α-cristobalite SiO2(101) with a single-silanol density of 4.9 nm⁻², band of the symmetric B-O stretch of OH bonded to B (mixed with the Si-O stretch of O bonded to B and Si; motion of the slab's own bonds; one mode per cell) at the reacting site before the step B-O-H* + HfCl4 → B-O-HfCl3* + HCl (earlier: BCl3 binds at O-H and loses Cl as HCl, then H2O replaces the grafted group's Cl with OH, releasing HCl (twice)), supercell cross-section 1.6 nm²
functional: r²SCAN+rVV10
average length of the stretching bonds: 1.371 Å
axial component of the bond's Cartesian interatomic force constant: 28.6 eV/Å²

H-MoTe2 (one layer) over a polar α-In2Se3-prototype Ga2Te3 monolayer, 2×2 on √3×√3 cells, rotated by 30°, the polar layer strained to fit, the polar layer's dipole towards H-MoTe2, which lies on its fourfold side
functional: optB86b-vdW
remark: not checked against measurements; rough, as the gap is nearly or fully closed
valence band maximum with respect to the top-surface vacuum level: -4.409 eV
E_CBM − E_vac (top side): -4.337 eV

a-In-Ga-O (cation ratio In:Ga = 2:1), O atom (bonded to 3 In and 1 Ga; 3.74 Å from the defect) at an O vacancy (charge +2; the missing O was bonded to 1 In and 2 Ga; nearest metals Ga at 2.6 Å, In at 2.7 Å, In at 2.9 Å, Ga at 2.9 Å and Ga at 3.5 Å)
functional: r²SCAN
remark: not checked against measurements; a learned potential made the glass; includes a lasting rearrangement of the glass; without the cell's charged background, about 0.2 eV higher per unit of positive charge; with the core hole its sign may differ
O 1s BE shift (initial state only) vs. mean O BE of the defect-free film: 0.46 eV
initial-state contribution to the O 1s binding energy shift, referenced to the same atom with no defect present: 0.07 eV

NH3* → NH2* + H* on Ru(0001) precovered with 1.3 hfac nm⁻², 1.59 nm² cell, hfac: hexafluoroacetylacetonate
functional: rev-vdW-DF2
remark: this method missed its lab check on clean surfaces' barriers; the clean surface's cell may differ in width
TS energy shift, covered minus clean surface, gas-referenced: -0.12 eV

monoclinic zirconia, pair made of a niobium substitutional on zirconium and a hydrogen interstitial defect (Nb_Zr–H_i), charge -1, spin 1/2, about C1 symmetry, nucleus: Nb with 1 H at 1.77 Å and 7 O at 2.08 to 2.34 Å, part of the defect and with the most spin
functional: HSE
remark: transition-metal guests' couplings missed their lab check; much of the isotropic part may be the PAW potential's error; the PAW potential put a test molecule's isotropic part far off; the orbital term is left out, and may be large
isotropic HFCC of niobium-93: -309 MHz

amorphous In-Ga-Zn-O (In:Ga:Zn = 3:2:1), O atom (bonded to 2 In, 1 Ga and 1 Zn; to 2 In and 1 Ga without the defect; 3.47 Å from the defect) at an O vacancy holding two H (charge +2; as one H on metal and a hydroxyl; the missing O was bonded to 2 In, 1 Ga and 1 Zn; nearest metals Zn at 1.8 Å, Ga at 1.9 Å, In at 2.8 Å, In at 2.8 Å and In at 3.2 Å)
functional: r²SCAN
remark: such values missed their lab check; a learned potential made the glass
NQCC C_Q for ¹⁷O: 3.07 MHz
quadrupole asymmetry parameter η: 0.75

Ge(100)-(2×1), with one OH and one H on each dimer, and every OH on the same side of the row, band of the N-C stretch of CH3 bonded to N (mixed with the N-C stretch of CH2 bonded to C and N; the higher in wavenumber of 2 such; 3 modes per cell) at the reacting site after the step O-H* + Hf(NEtMe)4 → O-Hf(NEtMe)3* + HNEtMe, 1.3 nm² cell
functional: r²SCAN+rVV10
remark: the product may have lower forms
min. harmonic freq. in the band: 1138 1/cm
highest harmonic frequency in the band: 1173 1/cm
harmonic wavenumber ν̃ probed by a surface-normal electric field: 1156 1/cm
harmonic wavenumber for an electric field parallel to the surface: 1148 1/cm

otherwise H-covered Si(001)-(2×1) with SB steps (rebonded), reaction C2H4(g) → C2H4* (addition to dangling bonds; one C atom bonds to each site) at the two atoms of the upper terrace's last dimer (bare Si and bare Si), periodic surface cell, 4.73 nm²
functional: transition-state theory on RPBE//r²SCAN+rVV10
remark: r2SCAN+rVV10 missed its lab check on barriers
log rate (base 10, s⁻¹ per free site) with the gas at 1 Torr as the initial state, at 400 °C: 1.4
log rate (base 10, s⁻¹ per free site) with the gas at 1 Torr as the initial state, at 600 °C: 1.5
log rate (base 10, s⁻¹ per free site) with the gas at 1 Torr as the initial state, at 800 °C: 1.6
log rate (base 10, s⁻¹ per free site) with the gas at 1 Torr as the initial state, at 1000 °C: 1.8

surface-fluorinated rutile-type SnO2(110) with an areal F density of 9.3 nm⁻², reaction Sn* + 4 F* + 3 C2H6(g) → Sn vacancy + SnF(C2H5)3(g) + 3 HF(g) at a top Sn atom (originally bonded to 5 O and 1 F), 1.29 nm^2 surface supercell
functional: rev-vdW-DF2//r²SCAN+rVV10
remark: r2SCAN+rVV10 missed its lab check on which materials etch; sensitive to the slab's thickness
overall reaction energy per atom removed: 6.66 eV

bare hexagonal La2O3(0001) surface, O atom (in OH; bonded to H, and to 2 La of the surface; accepting an H bond from O) of reacted H2O2 (split into 2 × OH (on La)), surface coverage 0.83 nm⁻²
functional: r²SCAN on r²SCAN+rVV10 geometries
remark: other products may be lower
ground-state q_Bader(O): -1.34 e

diffusion of H along the Cu(111)–α-Al2O3(0001) coincidence boundary, Al2O3 being Al-terminated, commensurate 13:4 interface supercell, rotated 13.9°, Al2O3 strained -4.2%/-4.2%
functional: r²SCAN
remark: this method missed its lab check; an idealized interface; the cell's two interfaces act on each other across the thin layer
segregation energy, E_seg, with respect to the most stable bulk site in Cu (negative for attraction): -0.48 eV

adsorbate-free Pd(111), Ga atom (in C2H5Ga; bonded to C, and to 3 Pd of the surface) of reacted GaEt3 (split into C2H5Ga (on Pd) and 2 × C2H5 (on Pd)), surface coverage 0.95 nm⁻²
functional: RPBE ΔSCF on r²SCAN+rVV10 geometries
remark: its lab check passed, but had no case like this; its calibration, in a metal, may not carry over; other products may be lower
Ga 2p3/2 core-level binding energy (CLBE, Fermi-level reference, aligned to one measured peak): 1116.22 eV